First-principles data

We ran r²SCAN on the samarium nickel germanide SmNiGe3 (Cmmm, No. 65) and found that its density of states at the Fermi level is 0.26 per eV per atom.